Within B3LYP-D4/C-PCM, the first transition state in the aqueous cleavage of the Y-O bond of YF2(H2O)-OY(OH)2(H2O) (a cluster model of Y2O3) by HCl (3 further explicit waters, etchant at 1 mol/L, its parts already together, a path on which the metal first binds the new group; at this point: Y-Cl forms) is found to have an Y–O(leaving group) distance of 2.282 Å, an imaginary frequency (absolute value) of 65 cm^-1, a length of the partially formed Y-Cl bond of 3.393 Å and a ∠(forming bond, bond to LG) of 77 deg.
elemental rhodium (Rh) (Fm-3m, cubic) ((111)[11-2] shear at a constant hydrostatic pressure of 4 GPa, other stress components relaxed, stress and strain relative to the hydrostatic state) was studied in GGA-PBEsol, where its Cauchy shear stress at 1.4% shear strain equals 2.19 GPa, its Cauchy shear stress at 3.5% shear strain equals 5.29 GPa, its Cauchy shear stress at 7% shear strain equals 9.73 GPa, its Cauchy shear stress at 10.5% shear strain equals 12.9 GPa, its Cauchy shear stress at 12.2% shear strain equals 13.8 GPa and its Cauchy shear stress at 14% shear strain equals 14.3 GPa.
Within rev-vdW-DF2, the band of the bend of GeH bonded to three Si (2 modes per cell) at the reacting site after the step PH3(g) → PH2* + H* (at the two atoms of one dimer (bare Si and bare Ge)) on clean, 2×1-reconstructed (001) face of silicon (cell covering 2.4 square nanometres) (remark: the product may have lower forms) is found to have an intensity-weighted mean harmonic frequency of 544 cm^-1.
Within r²SCAN, an In atom (neighbours O at 2.11, 2.14 and 2.19 Å; H at 1.91 Å; nearest metal Zn at 3.06 Å; 1.91 Å from the defect) with the most spin in its sphere at an O vacancy holding one H (charge 0; as H on metal; the missing O was bonded to 3 In; nearest metals In at 2.0 Å, In at 2.0 Å, In at 2.7 Å, In at 3.4 Å and In at 3.5 Å) in a-In-Zn-O (cation ratio In:Zn = 2:1) (remark: not checked against measurements; a learned potential made the glass; it may ionize in a larger cell; this method's Ga and In couplings were 30 to 70% too small in two measured radicals; the isotropic part lacks core polarization; this form is never the stable one in HSE06) is found to have a ¹¹⁵In Fermi contact hyperfine coupling of 2435 MHz, a principal ¹¹⁵In hyperfine coupling constant of least magnitude of 2348 MHz, a ¹¹⁵In hyperfine interaction along the principal axis of second-strongest coupling of 2350 MHz and a ¹¹⁵In hyperfine coupling tensor principal component (largest in magnitude) of 2607 MHz.
Within LAK on r2SCAN geometries, an In atom (bonded to 6 O; 3.68 Å from the defect) at interstitial H (charge -1; as a hydroxyl; nearest metals In at 2.4 Å, In at 2.5 Å, In at 2.9 Å, Ga at 2.9 Å and Ga at 3.3 Å) in amorphous 3:1:1 indium-gallium-zinc oxide (remark: such values missed their lab check, which had only other elements; a learned potential made the glass; metals trap two of the electrons, and in HSE06 such forms are almost never as stable as charge +1) is found to have a C_Q (e²qQ/h) of ¹¹⁵In of -382 MHz.
SiH4 on clean β-Mo2N(001) (0.69 intact molecules per nm²) was studied in RPBE (remark: the surface is metastable, as it has a lower form; at best metastable, as a reacted form is lower in r2SCAN+rVV10), where its shortest Si_ads–N_surf bond distance equals 1.77 Å.
Within r2SCAN-D4//ωB97X-D3(BJ), the product complex of the gas-phase silylation Ta(N(CH3)2)5 + SiH4 → Ta(N(CH3)2)4(SiH3) + HN(CH3)2 (singlet) (remark: not checked against measurements) is found to have a H(298 K) − ΣH(free reactants, 298 K) of 27.4 kJ/mol.
Within r2SCAN-D4//ωB97X-D3(BJ), gaseous SiMe3(iPr) (name: isopropyltrimethylsilane) (remark: not checked against measurements) is found to have a vertical ionization energy of 9.12 eV and an AIE of 8.15 eV.
A free-standing 0.42 nm diameter [001] nanowire of iridium monosilicide (IrSi) (Pnma, orthorhombic) (longitudinal transport at 300 K, one 6-atom Ir3Si3 unit per period) was studied in PBEsol on rescaled r2SCAN geometries (remark: not checked against measurements; partly reconstructed from the ideal cut; gapped, so only thermal carriers conduct and the value is very unsure), where its conductance in the ballistic limit equals 0.0540 G₀, its ballistic conductance per unit area equals 0.0311 ×10¹⁵ S/m², its bulk-normalized ballistic conductance per area equals 0.0943 and its σ/σ_bulk (same constant τ) equals 0.0312.
A Zn atom (bonded to 5 O; to 4 O without the defect; 3.84 Å from the defect) at an O vacancy holding one H (charge +1; as H on metal; the missing O was bonded to 1 In, 1 Ga and 2 Zn; nearest metals Ga at 1.9 Å, In at 2.3 Å, Zn at 2.6 Å, Zn at 3.1 Å and In at 3.6 Å) in amorphous InGaZnO4 was studied in r²SCAN (remark: such values missed their lab check; a learned potential made the glass; includes a lasting rearrangement of the glass), where its QCC C_Q for Zn-67 equals -21.6 MHz and its quadrupolar asymmetry parameter η_Q equals 0.71.
Within HSE, a vacancy of W in free-standing monolayer WSSe (Janus 2H) (remark: such values missed their lab check) is found to have an acceptor ionization energy (0/-) of 1.22 eV, a (0/-) acceptor level below the conduction band of 1.02 eV and a vacuum-aligned ε(0/-1) of -4.60 eV.
Within ωB97M-V//ωB97X-D3(BJ), gaseous SiH2(tBu) (name: (tert-butyl)dihydridosilicon) is found to have a contribution of silicon 3p atomic orbitals to the molecular orbital that loses an electron on vertical ionization of 76 %, a contribution of silicon 3s atomic orbitals to the molecular orbital that loses an electron on vertical ionization of 8 %, a contribution of carbon 2p atomic orbitals to the molecular orbital that loses an electron on vertical ionization of 6 %, a contribution of hydrogen 1s atomic orbitals to the molecular orbital that loses an electron on vertical ionization of 6 % and a r_rms (ionized orbital, vertical ionization) of 1.7 Å.